formula, symmetry, case, method, remark, result
"bare Ge(100), with buckled dimers (p(2×2))", -, "Pt atom (in C8H13Pt; bonded to 7 C, and to Ge of the surface) of reacted Pt(MeCp)Me3 (split into C8H13Pt (on Ge) and CH3 (on Ge)), coverage 0.78 per nm²", r2SCAN ΔSCF on r2SCAN+rVV10 geometries, not checked against measurements; other products may be lower; less sure for a transition metal in a compound, core-level Pt 4f7/2 binding-energy shift (relative to Pt bonded to 8 C in gaseous Pt(MeCp)Me3) -0.93 eV; initial-state part of the Pt 4f7/2 shift (relative to Pt bonded to 8 C in gaseous Pt(MeCp)Me3) 1.02 eV; final-state (screening) part of the Pt 4f7/2 shift (relative to Pt bonded to 8 C in gaseous Pt(MeCp)Me3) -1.95 eV
hydrogen interstitial (H_i) in amorphous Sn-Zn oxide with Sn:Zn = 1:2, -, model 4 (154 atoms/cell), DD-PBE0 + transition-state theory with r2SCAN prefactors, "a learned potential made the glass; the activation energy is too high, to judge by measurements on In-Ga-Zn oxides", "log10 of the defect's diffusivity in cm²/s (charge +1, at 100 °C) -15.7; log10 of the defect's diffusivity in cm²/s (charge +1, at 200 °C) -12.8; log10 of the defect's diffusivity in cm²/s (charge +1, at 300 °C) -11.0; log10 of the defect's diffusivity in cm²/s (charge +1, at 400 °C) -9.7"
amorphous ternary oxide containing indium and gallium in a mole ratio of 2 to 1, -, "O atom (bonded to 2 In and 1 Ga; 2.98 Å from the defect) at interstitial H (charge -1; as H on metal; nearest metals In at 1.9 Å, In at 2.3 Å, Ga at 3.0 Å, Ga at 3.1 Å and In at 3.2 Å)", DFT (r2SCAN), "such values missed their lab check; a learned potential made the glass; usually not the lowest form at this charge; the sign means little, as η is near 1", quadrupole coupling C_Q of ¹⁷O 5.15 MHz; field-gradient asymmetry η 0.94
α-quartz GeO2, -, "F(O) defect, M_tot = 0 μ_B at q = +1, M_tot = 1 μ_B at q = 0", DFT (r2SCAN), "one charge is never the lowest (negative U); one vibration describes it poorly; from an extrapolated curve; such barriers missed their lab check, and real ones can be far lower", classical capture barrier from the configuration-coordinate curves (electron capture at charge +1) 0.26 eV; Marcus capture barrier (electron capture at charge +1) 0.26 eV; Marcus capture barrier (hole capture at charge 0) 0.40 eV
zinc-blende AlAs, F-43m, "vacancy of As, net spin 0 μB at charge +3 and 1 μB at charge +2", DD-r2SCAN + one-dimensional multiphonon theory with HSE06 coupling, "one charge is never the lowest (negative U); other routes probably dominate; such values missed their lab check badly, and real capture can be far faster", direct multiphonon capture cross-section at 300 K (hole capture at charge +2) 8.3e-22 cm²
monoclinic ZrO2, -, "N(i) defect, M_tot = 1 μ_B at q = -2, M_tot = 0 μ_B at q = -3", HISS, one charge is never the lowest (negative U); such values missed their lab check, vertical emission energy if radiative (electron capture at charge -2) 0.74 eV; vertical photoionization energy (electron release from charge -3) 4.50 eV
"SiCH3/IrSi(011) (b < a < c setting, Si-terminated) with 12.7 Si/nm² preadsorbed", -, cell cross-section 1.57 nm^2, optB88-vdW//rev-vdW-DF2, the same calculation in rev-vdW-DF2 missed its lab check on clean surfaces; the surface itself rearranges, "formation energy (against CH4(g), SiH4(g) and H2(g)) -0.20 eV; change in adsorption energy from the clean surface (positive if weaker) 0.55 eV"
MoOBr on the Mo/Si-terminated (110) surface of tetragonal MoSi2, -, -, detailed balance with unit sticking on r2SCAN+rVV10//rev-vdW-DF2, the same calculation in rev-vdW-DF2 missed its lab check on binding energies, log10 of the desorption rate constant in s⁻¹ (200 °C) -38.1; log10 of the desorption rate constant in s⁻¹ (300 °C) -28.2; log10 of the desorption rate constant in s⁻¹ (400 °C) -21.3
the aqueous equilibrium [Au(C2H3N3)(H2O)3]³⁺ ⇌ [Au(C2H3N3)(OH)(H2O)2]²⁺ + H⁺, -, "ligand, in any protonation state: 1,2,4-triazole", LC-ωPBE-D3(BJ)/SMD//B3LYP-D4 with no outer waters and a literature proton hydration energy, the same calculation in ωB97M-V/SMD missed its lab check; the method's mean absolute error on like measurements is 4.1 log units, pKa at 25 °C -14.4
clean zincblende ZnS(110), -, "etch step *Zn + *SH + HCl(g) → *Zn-Cl + H2S(g) (HCl turning SH into H2S; once the site has reacted with 1 HCl), 1.22 nm^2 surface supercell", r2SCAN+rVV10, not checked against measurements; a better way to the gas may need less; the product is barely a minimum, desorption energy of the gaseous product 0.17 eV
amorphous ternary oxide containing indium and zinc in a mole ratio of 2 to 1, -, "O atom (bonded to 2 In and 2 Zn; 2.84 Å from the defect) at interstitial H (charge -1; as H on metal; nearest metals In at 1.9 Å, In at 2.0 Å, In at 2.2 Å, In at 3.0 Å and Zn at 3.3 Å)", DFT (r2SCAN), such values missed their lab check; a learned potential made the glass; usually not the lowest form at this charge; includes a lasting rearrangement of the glass, quadrupole coupling C_Q of ¹⁷O 1.89 MHz; field-gradient asymmetry η 0.74
α-cristobalite SiO2(101) surface with 4.9 single silanol groups per nm², -, "C atom (in C10H16, which has no bond to the surface; bonded to H and 3 C) of reacted Sr(C5Me5)2 (split into C10H15Sr (on O) and C10H16 (with H from the slab, with no bond to the surface)), at a coverage of 0.61/nm²", PBEsol ΔSCF on r2SCAN+rVV10 geometries, not checked against measurements; other products may be lower, core-level C 1s binding-energy shift (relative to C bonded to 3 C and Sr in gaseous Sr(C5Me5)2) 1.17 eV
CHCHCH* → C2H2* + CH* on Al-terminated NiAl(100), -, -, harmonic transition-state theory on r2SCAN+rVV10//rev-vdW-DF2, the same calculation in rev-vdW-DF2 missed its lab check on barriers; a much lower path may exist, "log10 of the forward rate constant in s⁻¹ (200 °C) -10.1; log10 of the forward rate constant in s⁻¹ (300 °C) -6.1; log10 of the forward rate constant in s⁻¹ (400 °C) -3.2; log10 of the backward rate constant in s⁻¹ (300 °C, per site at unit coverages) -3.2"
"Ru(0001)-p(2×2)-O (θ = 1/4, hcp sites)", -, "C atom (in a molecule with no bond to the surface; bonded to 3 H and Si; 1.5 Å above the adsorbate-free surface's top heavy atom) of intact adsorbed SiMe3(OMe), at a coverage of 0.99/nm²", r2SCAN ΔSCF on r2SCAN+rVV10 geometries, "its lab check passed, but had no case like this", "core-level C 1s binding energy (from the Fermi level, calibrated to one measured line) 283.82 eV"
Si(100)-(2×1):F with one F per dimer Si atom, -, "one impact of a neutral 50 eV Ar atom, incident at 55° from the normal, on a line that passes 1.84 Å from F 1.5 Å above the top and 1.23 Å from F 1.5 Å above the top, slab at 0 K, at the moment of the greatest force on the projectile", HSE06 on r2SCAN geometries, "not checked against measurements; one trajectory, not a mean", potential energy (relative to the slab at rest and the projectile far away) 12.27 eV
unsupported 6-cation-layer (010) slab cleaved from ferroelectric o-ZrO2 (Pca21), -, "c-polar, 2×1 surface cell (54 Å²), clean faces, 2 La_Zr + 1 V_O, in the middle of the film", one-shot HSE06 on r2SCAN+rVV10 orbitals and geometries, not checked against measurements; the doped film is only metastable; the k-mesh can miss a band edge, ionisation energy (face with the higher vacuum level) 8.77 eV; ionisation energy (face with the lower vacuum level) 8.12 eV; electron affinity (face with the higher vacuum level) 4.33 eV; electron affinity (face with the lower vacuum level) 3.68 eV; calculated band gap (counting any surface states) 4.44 eV
amorphous 3:1:2 indium-gallium-zinc oxide, -, "O atom (neighbours Ga at 1.88 Å (which has 5 O), Zn at 2.07 Å (5 O), In at 2.08 Å (5 O), Zn at 2.27 Å (5 O); 3.16 Å from the defect) at an O vacancy (charge +2; the missing O was bonded to 3 In; nearest metals In at 2.5 Å, In at 2.6 Å, In at 3.0 Å, Zn at 3.2 Å and Zn at 3.4 Å), spectral broadening 1 eV, measured ZnO peak used as the energy calibration standard", LAK with a full core hole on r2SCAN geometries, such values missed their lab check; a learned potential made the glass, onset of the O K-edge absorption (where the cross-section reaches 0.25 Mb) 531.48 eV; centroid of the O K-edge absorption (over 528 to 548 eV) 538.75 eV; peak energy of the O K-edge absorption (1st of 3 peaks) 534.6 eV; peak energy of the O K-edge absorption (2nd of 3 peaks) 540.6 eV; peak energy of the O K-edge absorption (3rd of 3 peaks) 545.9 eV
wurtzite GaN, P63mc, "P on N's site next to interstitial F, charge +3, C1 symmetry", PBEsol at r2SCAN's lattice, the structure may be metastable in r2SCAN, bond length P-N (the shortest at the defect) 1.726 Å; bond length F-Ga (the shortest at the defect) 1.940 Å
HfSiO4, #141, "F(O)–Vac(Hf) center, charge 0, spin 1/2, about C1 symmetry, nucleus: O with 1 Si at 1.69 Å and 1 Hf at 2.39 Å, with the most spin", DD-PBE0 on HSE06 geometries, this charge is never the stable one, isotropic ¹⁷O hyperfine coupling a -41.3 MHz; axial ¹⁷O hyperfine coupling b (A∥ = a + 2b) -133 MHz; quadrupole coupling eQVzz/h of ¹⁷O -15.0 MHz; net spin on the atom (in its Voronoi cell) 0.902 electrons
alpha-AlF3 (01-12) slab with one surplus AlF3 formula unit on the surface, -, "ligand transfer F* + Zn(CH3)2 → CH3* + ZnF(CH3), which hands CH3 to the added Al atom (originally bonded to 5 F), 1.92 nm^2 surface supercell", rev-vdW-DF2//r2SCAN+rVV10, not checked against measurements, "adsorption energy before reaction (negative if bound) -0.67 eV; reaction energy (from the separated reactants to the separated products) 0.59 eV; reaction energy (from the separated reactants to the adsorbed products, before desorption) -0.69 eV; desorption energy of the gaseous product 1.28 eV"
α-Al2O3, R-3c, "Zn on Al's site next to interstitial Cu, charge +1, spin 1/2, about C1 symmetry, nucleus: O with 4 Al at 1.91 to 2.10 Å and 1 Cu at 1.97 Å, 1.97 Å from the atom with the most spin", hybrid DFT (HSE06), -, net p spin on the atom (in its PAW sphere) 0.058 electrons
amorphous ternary oxide containing gallium and zinc in a mole ratio of 5 to 1, -, O atom (of those within 4 Å) whose 1s level changes most at an O vacancy (charge +2), r2SCAN with a full core hole, such values missed their lab check; a learned potential made the glass; some sites include a lasting rearrangement of the glass, "centroid of the O K-edge absorption (over 528 to 548 eV, with 1 eV broadening, calibrated to ZnO's measured peak, mean over the 20 sites where it's bonded to 3 Ga) 538.65 eV; centroid of the O K-edge absorption (over 528 to 548 eV, with 1 eV broadening, calibrated to ZnO's measured peak, mean over the 5 sites where it's bonded to 3 Ga and 1 Zn) 538.67 eV; shift of the onset of the O K-edge absorption (relative to the same atom without the defect, mean over 35 sites) 0.04 eV; shift of the onset of the O K-edge absorption (relative to the same atom without the defect, lowest of 35 sites) -1.40 eV; shift of the onset of the O K-edge absorption (relative to the same atom without the defect, highest of 35 sites) 1.15 eV; scatter (1σ) of the shift of the onset of the O K-edge absorption (over 35 sites) 0.56 eV"
"reaction of gaseous Ni(PF3)4 with 1/3 Si3H8(g) to give solid NiSi, 4 PF3(g) and 4/3 H2(g)", -, -, optB88-vdW//rev-vdW-DF2, "this method missed its lab check, putting depositions too far uphill", reaction free energy with each gas at 1 bar (200 °C) -2.25 eV; reaction free energy with each gas at 1 bar (300 °C) -2.82 eV; reaction free energy with each gas at 1 bar (400 °C) -3.38 eV
beta-Si3N4, P63/m, "Si on N's site next to interstitial H, on the N site with 3 Si neighbours at a mean 1.74 Å, net spin 1 μB at charge -1 and 0 μB at charge -2, in a metastable form at charge -1", HISS, "one charge is never the lowest (negative U); the pair isn't bound at some charges; such barriers missed their lab check, and real ones can be far lower", classical capture barrier from the configuration-coordinate curves (electron capture at charge -1) 0.20 eV; Marcus capture barrier (electron capture at charge -1) 0.30 eV; Marcus capture barrier (hole capture at charge -2) 1.41 eV